Computed values

Q: What does LAK ΔSCF on r²SCAN geometries give for a Zn atom (with a share of the trapped electrons; neighbours O at 1.97, 1.98 and 2.10 Å; nearest metal Ga at 2.34 Å; 3.58 Å from the defect) at interstitial H (charge -1; as a hydroxyl; nearest metals In at 2.5 Å, Ga at 2.6 Å, In at 2.8 Å, In at 2.8 Å and Zn at 2.9 Å) in amorphous InGaZnO4 of low density (5.53 g/cm³) (remark: not checked against measurements; a learned potential made the glass; it may ionize in a larger cell; metals trap two of the electrons, and in HSE06 such forms are almost never as stable as charge +1; without the cell's charged background, about 0.2 eV higher per unit of positive charge)?
A: The Zn 2p BE shift vs. mean Zn BE of the defect-free film is -0.31 eV.